Computed values

the reaction Rh(hfac)(CO)2* → Rh(hfac)(CO)* + CO* on Rh(211) precovered with 5.6 NH per nm², 1.78 nm² cell, hfac: hexafluoroacetylacetonate | harmonic transition-state theory on optB88-vdW//rev-vdW-DF2 (remark: the same calculation in rev-vdW-DF2 missed its lab check on clean surfaces' barriers; may be too fast, as any rise to the separated fragments isn't counted) | log10 of the forward rate constant in s⁻¹ at 200 °C 13.0 | log10 of the forward rate constant in s⁻¹ at 300 °C 13.1 | log10 of the forward rate constant in s⁻¹ at 400 °C 13.1 | log10 of the reactive sticking coefficient at 300 °C, neglecting site blocking by the layer 0.0
CH₃C(CH)OH(a) → CH₃C(C)OH(a) + H(a) on the Ir(100) facet | harmonic transition-state theory on r2SCAN+rVV10//rev-vdW-DF2 (remark: the same calculation in rev-vdW-DF2 missed its lab check on barriers) | log10 of the forward rate constant in s⁻¹ at 200 °C 8.1 | log10 of the forward rate constant in s⁻¹ at 300 °C 9.1 | log10 of the forward rate constant in s⁻¹ at 400 °C 9.8 | log10(k_rev/s⁻¹) at 300 °C, per site at unit coverages 0.9
reaction MoCp(CO)2(NO)* → MoCp(CO)(NO)* + CO* on Mo(110) precovered with 4.6 NH per nm², in-plane cell area 1.75 nm² | harmonic transition-state theory on rev-vdW-DF2 (remark: this method missed its lab check on clean surfaces' barriers; an adsorbed state may be short-lived; may be too fast, as any rise to the separated fragments isn't counted) | log10 of the forward rate constant in s⁻¹ at 200 °C 8.5 | log10 of the forward rate constant in s⁻¹ at 300 °C 9.3 | log10 of the forward rate constant in s⁻¹ at 400 °C 9.9
the reaction CH3CH2I* → C2H5* + I* on Ru(0001) precovered with 0.6 cymene per nm², 1.59 nm² cell, cymene: p-cymene | harmonic transition-state theory on r2SCAN+rVV10//rev-vdW-DF2 (remark: the same calculation in rev-vdW-DF2 missed its lab check on clean surfaces' barriers) | log10 of the forward rate constant in s⁻¹ at 200 °C 9.0 | log10 of the forward rate constant in s⁻¹ at 300 °C 9.7 | log10 of the forward rate constant in s⁻¹ at 400 °C 10.2 | log10(k_rev/s⁻¹) at 300 °C, per site at unit coverages -5.3
the reaction Hf(NH3)Cl3* → Hf(NH2)Cl3* + H* on Hf/N-terminated HfN(100) | harmonic transition-state theory on RPBE//rev-vdW-DF2 (remark: the barrier may be too low, as DFT didn't follow the whole path) | log10 of the forward rate constant in s⁻¹ at 200 °C 10.4 | log10 of the forward rate constant in s⁻¹ at 300 °C 10.7 | log10 of the forward rate constant in s⁻¹ at 400 °C 10.9 | log10(k_rev/s⁻¹) at 300 °C, per site at unit coverages -2.7
the reaction ScCp3* → Sc(cyclo[CCHCHCHCH])Cp2* + H* on Sc/Si-terminated ScSi(010) (axes c < a < b) | harmonic transition-state theory on RPBE//rev-vdW-DF2 (remark: an adsorbate's ring lies on the surface, and has nearly left its metal) | log10 of the forward rate constant in s⁻¹ at 200 °C 8.5 | log10 of the forward rate constant in s⁻¹ at 300 °C 9.3 | log10 of the forward rate constant in s⁻¹ at 400 °C 9.9 | log10(k_rev/s⁻¹) at 300 °C, per site at unit coverages 5.2
the reaction C2H5* → CH3* + CH2* on Al-terminated Ni2Al3(10-11) | harmonic transition-state theory on RPBE//rev-vdW-DF2 | log10 of the forward rate constant in s⁻¹ at 200 °C -6.7 | log10 of the forward rate constant in s⁻¹ at 300 °C -3.2 | log10 of the forward rate constant in s⁻¹ at 400 °C -0.7 | log10(k_rev/s⁻¹) at 300 °C, per site at unit coverages -8.2
the reaction CH3F* → CH3* + F* on Mo/Si-terminated tetragonal MoSi2(110) | harmonic transition-state theory on rev-vdW-DF2 (remark: this method missed its lab check on barriers) | log10 of the forward rate constant in s⁻¹ at 200 °C 5.0 | log10 of the forward rate constant in s⁻¹ at 300 °C 6.5 | log10 of the forward rate constant in s⁻¹ at 400 °C 7.6 | log10(k_rev/s⁻¹) at 300 °C, per site at unit coverages -4.7 | common logarithm of the reaction probability per molecule striking the surface from the gas at 300 °C -5.2
*SiClCH₃ decomposition to *CH₃ + *SiCl over the Ni/Si-terminated (010) facet of NiSi (lattice constants b < a < c) | harmonic transition-state theory on optB88-vdW//rev-vdW-DF2 (remark: the same calculation in rev-vdW-DF2 missed its lab check on barriers) | log10 of the forward rate constant in s⁻¹ at 200 °C 4.1 | log10 of the forward rate constant in s⁻¹ at 300 °C 5.6 | log10 of the forward rate constant in s⁻¹ at 400 °C 6.6 | log10(k_rev/s⁻¹) at 300 °C, per site at unit coverages 3.6
the reaction Sc(Me-amd)3* → Sc(CH3NC(CH3)NCH2)(Me-amd)2* + H* on Al/Sc-terminated Al3Sc(111) precovered with 15.3 Al per nm², 2.03 nm² cell, Me-amd: N,N'-dimethylacetamidinate | harmonic transition-state theory on r2SCAN+rVV10//rev-vdW-DF2 (remark: the same calculation in rev-vdW-DF2 missed its lab check on clean surfaces' barriers; the surface itself rearranges; the layer rearranges into a higher form than its reference, and a lower one may exist; may be too fast, as any rise to the separated fragments isn't counted) | log10 of the forward rate constant in s⁻¹ at 200 °C -4.8 | log10 of the forward rate constant in s⁻¹ at 300 °C -1.8 | log10 of the forward rate constant in s⁻¹ at 400 °C 0.3 | common logarithm of the reaction probability per molecule striking the surface from the gas at 300 °C 0.0
the reaction Al(C2H5)2(dmap)* → Al(C2H5)2* + dmap* on Al/Cu-terminated η2-CuAl(001) (axes b < c < a), dmap: 1-dimethylamino-2-propoxide | harmonic transition-state theory on rev-vdW-DF2 (remark: this method missed its lab check on barriers; no saddle was found on the path) | log10 of the forward rate constant in s⁻¹ at 200 °C 5.0 | log10 of the forward rate constant in s⁻¹ at 300 °C 6.7 | log10 of the forward rate constant in s⁻¹ at 400 °C 7.9 | log10(k_rev/s⁻¹) at 300 °C, per site at unit coverages 8.8 | common logarithm of the reaction probability per molecule striking the surface from the gas at 300 °C 0.0
reaction Si2H6* → 2 SiH3* on Ni-terminated δ-Ni2Si(100) (axes b < a < c) precovered with 2.9 CH2CHCH2 per nm², in-plane cell area 1.05 nm² | harmonic transition-state theory on r2SCAN+rVV10//rev-vdW-DF2 (remark: the same calculation in rev-vdW-DF2 missed its lab check on clean surfaces' barriers; the layer rearranges into a higher form than its reference, and a lower one may exist; it may split as it lands; only an estimate, as no saddle converged) | log10 of the forward rate constant in s⁻¹ at 200 °C 5.6 | log10 of the forward rate constant in s⁻¹ at 300 °C 7.0 | log10 of the forward rate constant in s⁻¹ at 400 °C 7.9
the reaction CH2CHCH2* → CH2CHCH* + H* on Si-terminated MnP-type RhSi(011) (axes b < a < c) precovered with 10.1 Si per nm², 1.58 nm² cell | harmonic transition-state theory on r2SCAN+rVV10//rev-vdW-DF2 (remark: the same calculation in rev-vdW-DF2 missed its lab check on clean surfaces' barriers; the surface itself rearranges; an adsorbed state may be short-lived; the search may have missed a lower arrangement of the layer) | log10 of the forward rate constant in s⁻¹ at 200 °C -4.3 | log10 of the forward rate constant in s⁻¹ at 300 °C -1.2 | log10 of the forward rate constant in s⁻¹ at 400 °C 1.0
the reaction Pt(CH3)2(cod)* → Pt(CH3)2* + cod* on Pt(111), cod: 1,5-cyclooctadiene | harmonic transition-state theory on RPBE//rev-vdW-DF2 (remark: it probably has a faster way to split; no saddle, and the path may rise further; the reactant is unbound in this method, so this means little) | log10 of the forward rate constant in s⁻¹ at 200 °C 13.0 | log10 of the forward rate constant in s⁻¹ at 300 °C 13.1 | log10 of the forward rate constant in s⁻¹ at 400 °C 13.1
Si₂H₆* → SiH₃SiH₂* + H* step on Si-terminated CoSi₂(111) at an N,N'-diisopropylacetamidinate (iPr-amd) precoverage of 1.3 nm⁻², 1.49 nm² cell, iPr-amd: N,N'-diisopropylacetamidinate | harmonic transition-state theory on RPBE//rev-vdW-DF2 (remark: the reactant is unbound in this method, so this means little) | log10 of the forward rate constant in s⁻¹ at 200 °C -5.8 | log10 of the forward rate constant in s⁻¹ at 300 °C -2.8 | log10 of the forward rate constant in s⁻¹ at 400 °C -0.7
adsorbed AlH(CH₃)₂ splitting into adsorbed AlH(CH₃) and CH₃ on θ-CuAl₂(101) (Al/Cu-terminated) | harmonic transition-state theory on RPBE//rev-vdW-DF2 (remark: it probably has a faster way to split) | log10 of the forward rate constant in s⁻¹ at 200 °C 8.3 | log10 of the forward rate constant in s⁻¹ at 300 °C 8.9 | log10 of the forward rate constant in s⁻¹ at 400 °C 9.4 | log10(k_rev/s⁻¹) at 300 °C, per site at unit coverages 8.3 | common logarithm of the reaction probability per molecule striking the surface from the gas at 300 °C -1.9
surface reaction Al(C₂H₅)₃Cl_ads → Al(C₂H₅)₂Cl_ads + C₂H₅_ads on NiAl(100), Al termination | harmonic transition-state theory on rev-vdW-DF2 (remark: this method missed its lab check on barriers) | log10 of the forward rate constant in s⁻¹ at 200 °C 9.3 | log10 of the forward rate constant in s⁻¹ at 300 °C 9.9 | log10 of the forward rate constant in s⁻¹ at 400 °C 10.3 | log10(k_rev/s⁻¹) at 300 °C, per site at unit coverages 1.5
the reaction CHNH2* → CNH2* + H* on Al-terminated D023-ZrAl3(110) | harmonic transition-state theory on RPBE//rev-vdW-DF2 | log10 of the forward rate constant in s⁻¹ at 200 °C 4.4 | log10 of the forward rate constant in s⁻¹ at 300 °C 5.9 | log10 of the forward rate constant in s⁻¹ at 400 °C 7.0 | log10(k_rev/s⁻¹) at 300 °C, per site at unit coverages 4.7
RuAl(100) surface reaction AlCl₃* → AlCl₂* + Cl* (Al-terminated slab, 14.9 at./nm² of preadsorbed Al), in-plane cell area 1.07 nm² | harmonic transition-state theory on rev-vdW-DF2 (remark: this method missed its lab check on clean surfaces' barriers; the layer is metastable; may be too fast, as any rise to the separated fragments isn't counted) | log10 of the forward rate constant in s⁻¹ at 200 °C 9.5 | log10 of the forward rate constant in s⁻¹ at 300 °C 10.1 | log10 of the forward rate constant in s⁻¹ at 400 °C 10.5 | common logarithm of the reaction probability per molecule striking the surface from the gas at 300 °C 0.0